First-principles data

Formula, Symmetry, System, Theory, Remark, Result
diamond-cubic Ge, Fd-3m, "S on Ge's site next to a vacancy of Ge, net spin 1 μB at charge -1 and 0 μB at charge -2", HSE06 hybrid DFT, "less sure for a partly filled level; depends on the cell's size; such barriers missed their lab check, and real ones can be far lower", "nonradiative electron capture barrier in the Marcus approximation, charge state -1 before capture 0.35 eV; Eb (Marcus), hole capture, q = -2 0.69 eV"
amorphous HfO2 with 6.7 F per nm², -, "etch step *HfF4 + HCl(g) → *HfF4-Cl + H (on 1 O), where Cl is shared with Hf (HCl splitting its H-Cl bond), at a site where one Hf atom starts bonded to O at 1.96, O at 2.03, O at 2.03, F at 2.16, F at 2.18, F at 2.25, F at 2.43 Å, 1.19 nm² cell", r²SCAN+rVV10, "not checked against measurements; one patch of a glass that a learned potential made; one site of one small amorphous model; other bonds change too; the product isn't quite the equation's; the surface is metastable, as it has a lower form", "energy of reaction, separated reactants to product -1.24 eV"